TaMo<sub>3</sub>Ge<sub>4</sub>Si<sub>4</sub> (space group Pm, monoclinic), Al<sub>Si</sub> defect (next to 3 Ge, 3 Mo, 2 Si and 2 Ta), 1 in 8 | HSE06 hybrid DFT | mean density of states in a window of roughly ±0.4 eV centred on E<sub>F</sub> 0.209 states/eV per atom
Zr<sub>5</sub>BN<sub>4</sub> (space group I4/m, tetragonal) | r2SCAN meta-GGA | mean density of states in a window of roughly ±0.4 eV centred on E<sub>F</sub> 0.268 states/eV per atom
Sn<sub>4</sub>As<sub>3</sub>S (space group Cmmm, orthorhombic), V<sub>As</sub><sup>0</sup> defect (site 2 of 2), 32-atom cell | vdW-DF2 | mean density of states in a window of roughly ±0.4 eV centred on E<sub>F</sub> 0.398 states/eV per atom
ordered Cs<sub>0.5</sub>Na<sub>0.5</sub>CdSb (space group P-3m1, trigonal), As<sub>Sb</sub> defect, 1 in 8 | HSEsol | mean density of states in a window of roughly ±0.4 eV centred on E<sub>F</sub> 0.024 states/eV per atom
YRh2Zn3 (space group P6/mmm), Ru substituting for Rh, 1 in 12 | WC | mean density of states in a window of roughly ±0.4 eV centred on E<sub>F</sub> 0.674 states/eV per atom
LaPt4Zn6 (space group P-6m2) | r2SCAN meta-GGA | mean density of states in a window of roughly ±0.4 eV centred on E<sub>F</sub> 0.340 states/eV per atom
In4AsSb3 (space group P3m1), neutral Sb vacancy (site 1 of 3), 32-atom cell | DFT (PBEsol) | mean density of states in a window of roughly ±0.4 eV centred on E<sub>F</sub> 0.156 states/eV per atom
ScBiS<sub>2</sub> (space group C2/c, monoclinic) | r2SCAN+SOC | mean density of states in a window of roughly ±0.4 eV centred on E<sub>F</sub> 0.153 states/eV per atom
Na<sub>2</sub>Fe<sub>2</sub>OSe<sub>2</sub> (space group I4/mmm, tetragonal), V<sub>Se</sub><sup>0</sup> defect, 35-atom cell | r2SCAN meta-GGA | mean density of states in a window of roughly ±0.4 eV centred on E<sub>F</sub> 0.239 states/eV per atom | spin polarization near the Fermi level -91.25 % | total spin magnetic moment of the cell 38 μ_B | highest spin magnetic moment among all atomic sites 3.432 μ_B
Zr<sub>3</sub>Fe<sub>2</sub>Cu<sub>2</sub>P<sub>4</sub> (space group P-3m1, trigonal), Ta<sub>Zr</sub> defect (next to 6 Cu and 6 P), 1 in 9 | SOGGA11 | mean density of states in a window of roughly ±0.4 eV centred on E<sub>F</sub> 0.585 states/eV per atom
Ta<sub>4</sub>NiPt (space group I422, tetragonal) | r2SCAN meta-GGA | mean density of states in a window of roughly ±0.4 eV centred on E<sub>F</sub> 0.742 states/eV per atom | Hill shear modulus 106.0 GPa | modulus of elasticity (Hill average) 277.3 GPa | alloy formation enthalpy from the I4/mcm parent compounds Ta<sub>2</sub>Ni and Ta<sub>2</sub>Pt -5.224 meV/atom | Poisson's ratio (Voigt–Reuss–Hill average) 0.308 | v<sub>L</sub> (polycrystal) 4.834 km s⁻¹
Ta<sub>4</sub>Ti<sub>3</sub>C<sub>7</sub> (space group R3m, rhombohedral), Ag<sub>Ti</sub> defect (site 3 of 3), 16.7% Ag | vdW-DF2 | mean density of states in a window of roughly ±0.4 eV centred on E<sub>F</sub> 0.307 states/eV per atom
Y<sub>6</sub>Zn<sub>5</sub>Sn (space group C2/m, monoclinic), Ni<sub>Zn</sub> defect (site 2 of 3), 1 in 10 | optB86b-vdW | mean density of states in a window of roughly ±0.4 eV centred on E<sub>F</sub> 0.775 states/eV per atom
Ti<sub>5</sub>MnPt<sub>6</sub> (space group Immm, orthorhombic) | r2SCAN meta-GGA | mean density of states in a window of roughly ±0.4 eV centred on E<sub>F</sub> 0.729 states/eV per atom | spin polarization near the Fermi level 1.36 % | highest spin magnetic moment among all atomic sites 4.017 μ_B
La<sub>7</sub>Bi<sub>3</sub>N<sub>2</sub> (space group I4/mmm, tetragonal) | HSE06 hybrid DFT | mean density of states in a window of roughly ±0.4 eV centred on E<sub>F</sub> 0.614 states/eV per atom
TiWCoNi (space group Pmmm, orthorhombic) | DFT (PBEsol) | mean density of states in a window of roughly ±0.4 eV centred on E<sub>F</sub> 1.008 states/eV per atom
Cu<sub>3</sub>Sn (space group P6<sub>3</sub>/mmc, hexagonal), Ta<sub>Cu</sub> defect, 1 in 18 | HSE06 hybrid DFT | mean density of states in a window of roughly ±0.4 eV centred on E<sub>F</sub> 0.257 states/eV per atom
CaMgScIn (space group F-43m) | vdW-DF3-opt2 | mean density of states in a window of roughly ±0.4 eV centred on E<sub>F</sub> 0.710 states/eV per atom
orthorhombic La<sub>2</sub>CoO<sub>4</sub>, S<sub>O</sub> defect (6-fold site), 1 in 16 | DFT (PBEsol) (remark: doubtful) | mean density of states in a window of roughly ±0.4 eV centred on E<sub>F</sub> 0.336 states/eV per atom | spin polarization near the Fermi level -48.62 % | total spin magnetic moment of the cell 5.801 μ_B
ordered In<sub>1.5</sub>Ga<sub>2.5</sub>C<sub>3</sub> (space group Pm, monoclinic) | OFR2 | mean density of states in a window of roughly ±0.4 eV centred on E<sub>F</sub> 0.084 states/eV per atom
Ti2FeIr2PdAl2 (space group P-4m2), neutral Fe-on-Al antisite, 32-atom cell | r2SCAN meta-GGA | mean density of states in a window of roughly ±0.4 eV centred on E<sub>F</sub> 0.468 states/eV per atom | spin polarization near the Fermi level 12.35 % | total spin magnetic moment of the cell 7.789 μ_B | highest spin magnetic moment among all atomic sites 3.313 μ_B
Ca2RuIrSn4 (space group Amm2), Sr substituting for Ca (next to 3 Ir and 10 Sn), 1 in 8 | r2SCAN meta-GGA | mean density of states in a window of roughly ±0.4 eV centred on E<sub>F</sub> 0.438 states/eV per atom
ordered Ba<sub>0.5</sub>Ca<sub>0.5</sub>Mg<sub>0.5</sub>Zn<sub>0.5</sub> (space group F-43m, cubic), Ca<sub>Mg</sub><sup>0</sup> defect, 32-atom cell | HSE06 hybrid DFT | mean density of states in a window of roughly ±0.4 eV centred on E<sub>F</sub> 0.755 states/eV per atom
InMnTiS<sub>3</sub> (space group Cmcm, orthorhombic) | r2SCAN meta-GGA (remark: not the ground state) | mean density of states in a window of roughly ±0.4 eV centred on E<sub>F</sub> 0.413 states/eV per atom | spin polarization near the Fermi level -45.78 % | highest spin magnetic moment among all atomic sites 3.540 μ_B